Simulation summary

Calculations on Si27As4 (I-43m) with r2SCANh yield an E_f of -0.01 eV/atom.

Calculations on Lu3Cu6ScIn2O12 (C2/m) with r2SCAN+U yield an E_f of -2.23 eV/atom.